- Sn-substituted rutile TiO2 (1 Sn_Ti per 8-f.u. cell), (001) film biaxially strained by 0%, space group C2/m, indexed on the ideal rutile cell with a ≤ b: r2SCAN+rVV10 (remark: not checked against measurements; from finite fields, so perhaps 2-3% low) optical permittivity along a 5.88, optical permittivity along b 5.88, optical permittivity along c 6.91
- rutile TiO2 supercell (8 formula units) with 1 Y substituting for Ti and 1 F for O, most stable configuration found, cell and ions fully relaxed, Cm symmetry, ideal rutile axes (a ≤ b): PBEsol on r2SCAN+rVV10 geometries (remark: this method missed its lab check) optical permittivity along a 6.14, optical permittivity along b 6.14, optical permittivity along c 6.94
- perovskite SrTiO3 with 1 La and 1 Li both substituting for Sr per 4 formula units, lowest-energy configuration found, zero stress, space group Cm, pseudocubic axes with a ≤ b ≤ c: LDA (remark: the same calculation in PBEsol on the r2SCAN+rVV10 structure missed its lab check) optical permittivity along a 6.03, optical permittivity along b 5.90, optical permittivity along c 5.85
- perovskite BaTiO3 with 2 Nb for Ti and 1 Ba vacancy in 8 formula units, lowest arrangement found, stress-free, space group Cm, pseudocubic axes a ≤ b ≤ c: LDA (remark: the same calculation in PBEsol on the r2SCAN+rVV10 structure missed its lab check) optical permittivity along a 6.19, optical permittivity along b 6.19, optical permittivity along c 6.08
- anatase TiO2 with 1 Sc for Ti and 1 Sb for Ti in 8 formula units, lowest arrangement found, stress-free, space group Cm, the ideal anatase cell's axes a ≤ b: LDA (remark: the same calculation in PBEsol on the r2SCAN+rVV10 structure missed its lab check) optical permittivity along a 6.06, optical permittivity along b 5.95, optical permittivity along c 5.61
- rutile-structured TiO2 with 2 aluminum substituted for titanium and 1 missing oxygen atom per 8 formula units, most stable configuration found, cell and ions fully relaxed, Cm symmetry, ideal rutile axes (a ≤ b): PBEsol (remark: the same calculation in PBEsol on the r2SCAN+rVV10 structure missed its lab check; a lower form of the rutile cell exists) optical permittivity along a 5.51, optical permittivity along b 5.51, optical permittivity along c 6.46
- Sr2ZrO4 in the Ruddlesden-Popper structure, (001) film, ε_biaxial = -2%, SG Pbca, ideal RP axes a ≤ b: PBEsol on r2SCAN+rVV10 geometries (remark: this method missed its lab check) optical permittivity along a 4.23, optical permittivity along b 4.23, optical permittivity along c 4.20
- perovskite CaTiO3 with 2 Nb for Ti and 1 Ca vacancy in 8 formula units, lowest arrangement found, stress-free, space group P1, pseudocubic axes a ≤ b ≤ c: PBEsol (remark: the same calculation in PBEsol on the r2SCAN+rVV10 structure missed its lab check) optical permittivity along a 6.07, optical permittivity along b 5.91, optical permittivity along c 5.97
- perovskite CaTiO3 with 2 La for Ca and 1 Ca vacancy in 8 formula units, lowest arrangement found, stress-free, space group Pmm2, pseudocubic axes a ≤ b ≤ c: PBEsol (remark: the same calculation in PBEsol on the r2SCAN+rVV10 structure missed its lab check) optical permittivity along a 5.96, optical permittivity along b 6.22, optical permittivity along c 5.76
- rutile TiO2 with 1 Al for Ti and 1 interstitial H in 8 formula units, lowest arrangement found, (101) film clamped to the lattice of SnO2, space group P1, the ideal rutile cell's axes: LDA (remark: the same calculation in PBEsol on the r2SCAN+rVV10 structure missed its lab check; for one orientation of the dopants) optical permittivity along a 5.92, optical permittivity along b 5.82, optical permittivity along c 7.28
- rutile-structured TiO2 with 2 scandium substituted for titanium and 1 missing oxygen atom per 8 formula units, most stable configuration found, (110)-oriented film, -2% in-plane biaxial strain, Imm2 symmetry, axes of the ideal rutile cell (a ≤ b): PBEsol on r2SCAN+rVV10 geometries (remark: this method missed its lab check; for one orientation of the dopants) optical permittivity along a 5.57, optical permittivity along b 5.57, optical permittivity along c 6.24
- lutetium-doped TiO2 anatase (2 Lu in place of titanium and 1 vacant oxygen site in 16 formula units), lowest-energy configuration found, zero stress, space group Pm, axes of the ideal anatase cell with a ≤ b: LDA (remark: the same calculation in PBEsol on the r2SCAN+rVV10 structure missed its lab check) optical permittivity along a 6.25, optical permittivity along b 5.99, optical permittivity along c 5.65
- perovskite-structured SrHfO3, biaxially strained (111) film, ε = -2%, space group P21/c, pseudo-cubic frame with a ≤ b ≤ c: PBEsol on r2SCAN+rVV10 geometries (remark: this method missed its lab check) optical permittivity along a 4.43, optical permittivity along b 4.45, optical permittivity along c 4.45
- perovskite CaTiO3 with 1 Y and 1 Nb both substituting for Ti per 8 formula units, minimum-energy configuration among those sampled, fully optimized, P1 symmetry, a ≤ b ≤ c in pseudocubic notation: PBEsol on r2SCAN+rVV10 geometries (remark: this method missed its lab check) optical permittivity along a 5.65, optical permittivity along b 5.61, optical permittivity along c 5.46
- perovskite-structured CaZrO3, space group Pnma, zero stress, pseudocubic axes with a ≤ b ≤ c: PBEsol on r2SCAN+rVV10 geometries (remark: this method missed its lab check) optical permittivity along a 4.63, optical permittivity along b 4.71, optical permittivity along c 4.71
- rutile-structured TiO2 with 2 gallium substituted for titanium and 1 missing oxygen atom per 8 formula units, most stable configuration found, (110)-oriented film, -2% in-plane biaxial strain, Cm symmetry, axes of the ideal rutile cell, a ≤ b: PBEsol on r2SCAN+rVV10 geometries (remark: this method missed its lab check; for one orientation of the dopants) optical permittivity along a 5.94, optical permittivity along b 5.94, optical permittivity along c 6.73